crystal & space group & case & theory & remark & result & experimental value \\
\hline
Nb3Mo4 & C2/m & (110) surface, 8.7 Å film & PBE & doubtful: it includes the strain energy of another functional's geometry & surface energy σ 2.75 J/m2 & - \\
triclinic SnGe$_4$Si$_7$ & P1 & neutral vacant Si site (site 6 of 7), 24-atom host supercell & r²SCAN & - & calculated occupied-unoccupied gap 0.000 eV & - \\
(010) monoclinic ordered In$_{0.5}$Ga$_{0.5}$N surface & Cm & 8.4 Å slab & SCAN & - & ionization energy 5.69 eV & - \\
trigonal Zn$_2$Co$_3$ & P3m1 & substitutional Al impurity at the Co site (site 3 of 6), x_Al = 5.56% & PBEsol & - & near-Fermi-level density of states (DOS, window half-width ≈ 0.4 eV) 0.894 states/eV per atom; DOS spin polarization near E$_F$ -45.46 %; net spin magnetic moment per cell 22.25 Bohr magnetons; largest on-site spin moment 1.526 Bohr magnetons & - \\
gold & - & thin (111)-oriented layer, around 12 angstroms thick, outermost gold swapped out for platinum & PBE & - & work function Φ 5.74 eV & - \\
tetragonal ordered Hf$_{0.5}$Zr$_{0.5}$O$_2$ & P-4m2 & neutral antisite Hf on the Zr sublattice, relative to the pure elements, supercell of 24 atoms & LDA & doubtful: it includes the strain energy of another functional's geometry & defect formation energy -0.43 eV & - \\
(0001) beta-trigermanium tetranitride surface & - & 7.7 Å slab & PET-OMat-S+D3(BJ) (machine-learned potential) & - & surface energy σ 2.26 J/m2 & - \\
monoclinic ordered PtS$_{0.25}$Se$_{1.75}$ & Pm & substitutional As impurity at the Se site (site 5 of 5), x_As = 14.3% & LDA & - & near-Fermi-level density of states (DOS, window half-width ≈ 0.4 eV) 0.239 states/eV per atom & - \\
cubic dicobalt silicate & Fd-3m & neutral vacant Co site, relative to the pure elements, supercell of 28 atoms & PBE & doubtful & defect formation energy 0.90 eV & - \\
L12 Au$_3$Pt & - & - & EAM (force field) & - & cell volume per atom 16.4 Å3/atom & - \\
(110) tetragonal barium silicide surface & I4$_1$/amd & 6.6 Å slab & r2SCAN+rVV10 & - & near-Fermi-level density of states (DOS, window half-width ≈ 0.2 eV) 0.405 states/eV per atom & - \\
Y2O3 & R-3c & (0001) surface, 7.6 Å film & r2SCAN+rVV10 & - & electron affinity χ 1.05 eV & Y2O3 (Ia-3): electron affinity 1.84 eV \\
cubic AlCuCo & F-43m & - & PBE & - & cell volume per atom 14.3 Å3/atom & - \\
BaSrHf2O6 & Cmmm & - & r²SCAN & - & formation enthalpy -3.74 eV per atom & - \\
(11-20) trigonal ordered InP$_{0.5}$Sb$_{0.5}$ surface & P3m1 & 13.3 Å slab & r²SCAN & - & ionization energy 4.88 eV & - \\
Ge5Si2C & P3m1 & (11-20) surface, 7.5 Å film & PBEsol & - & electron affinity χ 4.50 eV & - \\